Calculated properties

Experimentally, BaMnF4 (Cmc21) has a Curie-Weiss temperature of -40 K. When BaMnF4 (I4/mcm) is calculated with r2SCAN+U, the Weiss temperature θW is -4.1 K. We ran r²SCAN on monoclinic CoMn2Ti2S8 (C2/m) and found that its occupied S 3p band center relative to the Fermi level is -3.57 eV. We ran HSE06 on monoclinic K2La4Cu4S9 (C2/m) and found that its calculated minimum direct energy gap is 1.97 eV and its calculated Eg (with SOC) is 1.81 eV. We ran r²SCAN on monoclinic AgBiGe2S6 (C2/c) and found that its hull distance is 53 meV atom⁻¹, its E_coh is 3.39 eV/atom, its theoretical density is 4.59 g/cc and its SOC-corrected formation energy is -0.290 eV/atom. When orthorhombic sodium barium orthovanadate (NaBaVO4) (Cmcm) is calculated with r²SCAN, the V–O nearest-neighbor distance is 1.70 Å, the Na–O nearest-neighbor distance is 2.40 Å and the Ba–O nearest-neighbor distance is 2.64 Å. When orthorhombic La3PtSe2 (Immm) is calculated with r2SCAN+rVV10, the Fermi-level DOS including spin-orbit effects is 0.78 per eV per atom. We ran r²SCAN on tetragonal PdPt2 (I4/mmm) and found that its average volume of palladium atoms by Bader partitioning is 13.9 Å3 and its average volume of platinum atoms by Bader partitioning is 15.8 Å3. We ran r²SCAN on tetragonal Sc2CuZn (P4/mmm) and found that its avg. Bader charge (Sc) is 1.48 e, its avg. Bader charge (Cu) is -1.54 e and its avg. Bader charge (Zn) is -1.42 e. We ran HSE06 on monoclinic Fe9Al15O32 (C2) and found that its calculated VBM–CBM gap is 1.82 eV. We ran r2SCAN+rVV10 on C7H7CoNO6 (C2/c) and found that its energy separation to the next valence band of the same spin is 0.04 eV. We ran HSE06 on Sc3PS2 (Immm) and found that its calculated VBM–CBM gap is 0.00 eV. When orthorhombic FeCoAlB2 (Amm2) is calculated with r²SCAN, the number of electrons in occupied 2p states per B atom is 2.7 and the occupied B 2p band center relative to the Fermi level is -6.18 eV. We ran r²SCAN on InGeTaO6 (P-31c) and found that its hull distance is 75 meV atom⁻¹, its E_coh is 5.76 eV/atom, its theoretical density is 7.55 g/cc and its SOC-corrected formation energy is -2.283 eV/atom. When tetragonal Ag5Zn4In (P4/mmm) is calculated with r²SCAN, the Im ε_inter at ħω = 3 eV is 8.1 and the Im ε_inter at ħω = 5 eV is 2.8. We ran r2SCAN+U on hexagonal La3NpO6Cl3 (P6_3/m) and found that its hull distance is 0.0 meV atom⁻¹ and its theoretical density is 6.43 g/cc. When orthorhombic CsAuNpTe3 (Cmcm) is calculated with r2SCAN+rVV10 shifted to the HSE06 gap, the refractive index in the long-wavelength limit is 2.90, the clamped-ion dielectric permittivity ε(∞) is 8.43, the refractive index at 589 nm is 3.00, the optical birefringence (λ → ∞) is 0.506, the 589 nm birefringence is 0.610 and the direct absorption onset at α = 1 μm⁻¹ is 1.51 eV. When monoclinic BaAlNbO5 (C2/c) is calculated with r2SCAN shifted to the HSE06 gap, the direct absorption onset at α = 1 μm⁻¹ is 4.68 eV, the calculated blueshift of the absorption onset from the bandgap is 0.19 eV, the direct absorption onset at α = 10 μm⁻¹ is 5.00 eV, the direct absorption coefficient at 589 nm is 0.00 per μm and the ideal solar cell efficiency η (thickness L = 0.5 μm, direct absorption) is 0.0 %. When hexagonal Hf2TaAlB8 (P6/mmm) is calculated with r²SCAN, the V/N is 9.3 Å^3/atom. We ran r²SCAN on Fr5Rb3F8 (R-3m) and found that its formation energy is -2.79 eV/atom. When triclinic Sr4CoIr3O12 (P-1) is calculated with r2SCAN+U, the Co-projected spin moment magnitude from a calculation with spin-orbit coupling is 2.66 μB and the net spin magnetic moment including spin–orbit interaction is 7.09 μB per formula unit. When tetragonal K5CoO2S (P4/mmm) is calculated with r2SCAN+rVV10 shifted to the HSE06 gap, the calculated blueshift of the absorption onset from the bandgap is 0.00 eV, the direct absorption onset at α = 10 μm⁻¹ is 2.79 eV, the direct absorption coefficient at 589 nm is 0.00 per μm and the ideal solar cell efficiency η (thickness L = 0.5 μm, direct absorption) is 13.4 %. When hexagonal Ti6NiAl2 (P-62m) is calculated with r²SCAN, the average interband contribution to Im(ε) in the 800–2500 nm range is 29. We ran r²SCAN on hexagonal Hf4GaC2Se (P-6m2) and found that its calculated VBM–CBM gap is 0.00 eV. When tetragonal LaMg2AuSn (I4mm) is calculated with r²SCAN, the free-carrier plasma energy without interband screening is 3.50 eV, the smallest principal value of unscreened ħω_p is 2.76 eV, the ħω of the lowest plasmon is 11.19 eV, the Q_LSP (−ε′/ε″) at 633 nm is 0.40, the fraction of incident sunlight absorbed by an opaque specimen is 43 % and the visible light transmittance of a 10 nm film is 27 %. When tetragonal La2Cu4AgGa3 (P-4m2) is calculated with r²SCAN, the La-5d N(EF) per eV per La atom is 0.97, the La-4f N(EF) per eV per La atom is 0.085, the Cu-3d N(EF) per eV per Cu atom is 0.14, the Ag-4d N(EF) per eV per Ag atom is 0.074, the Ga-4s N(EF) per eV per Ga atom is 0.039 and the Ga-4p N(EF) per eV per Ga atom is 0.73. We ran HSE06 on monoclinic Sr4CeHfO8 (P2/m) and found that its calculated minimum direct energy gap is 4.34 eV, its calculated Eg (with SOC) is 4.21 eV and its calculated smallest direct gap including spin–orbit coupling (SOC) is 4.29 eV. When cubic YIrCu4 (F-43m) is calculated with r²SCAN, the Im ε_inter at ħω = 0.5 eV is 83, the Im ε_inter at ħω = 0.75 eV is 43, the Im ε_inter at ħω = 1 eV is 16, the Im ε_inter at ħω = 1.25 eV is 27, the Im ε_inter at ħω = 1.5 eV is 55 and the Im ε_inter at ħω = 2 eV is 17. We ran r2SCAN+rVV10 on orthorhombic BaCaMnSe3 (Cmcm) and found that its magnetization M is 0.00 μB/atom. When C20H18N2O6 (P-1) is calculated with r2SCAN+rVV10, the electron density-of-states effective mass is 2.9 m₀, the effective density of states at the conduction band edge at 300 K is 1.2e+20 per cm³, the energy separation between the two lowest conduction bands is 0.98 eV, the effective mass (holes) is 1.9 m₀, the density-of-states mass md* for holes is 2.2 m₀ and the valence-band effective DOS at 300 K is 8e+19 per cm³. When BaRhSn5 (P4/mmm) is calculated with r²SCAN, the Rh–Sn nearest-neighbor distance is 2.82 Å and the Ba–Sn nearest-neighbor distance is 3.39 Å. When Gd3CCl3 (I4132) is calculated with r²SCAN, the color coordinate L* is 51, the CIELAB a* is 3, the b* value is 0.00 and the chroma C* is 3. We ran r2SCAN+rVV10 on cubic cesium hydride (CsH) (Pm-3m) and found that its number of electrons in occupied 5p states per Cs atom is 6.0, its occupied Cs 5p band centre relative to the VBM is -8.61 eV, its number of electrons in occupied 1s states per H atom is 1.6 and its occupied H 1s band centre relative to the VBM is -0.75 eV.